DFT results

one Ni atom on free-standing monolayer 1T-HfS2 with one S vacancy in the upper face
functional: RPBE on r2SCAN+rVV10 geometries
remark: the same calculation in r2SCAN+rVV10 missed its lab check
E_b at the lowest-energy site, relative to the free atom (positive = bound): 3.96 eV
E_TS (through-sheet penetration, free atom = 0): -2.13 eV
most favorable site energy, adatom on the perfect sheet as reference: -0.30 eV
transition-state energy for passing through the sheet, relative to an adatom on the pristine sheet: 1.53 eV

cubic copper (Cu) (Fm-3m, no. 225), substitutional-interstitial Ta-O pair (Ta on the Cu site), 108-site supercell, pair separation 4.13 Å, 1 common host neighbor, O coordinated by 6 Cu
functional: r2SCAN meta-GGA
remark: not checked against measurements
E_b (positive if bound): 0.065 eV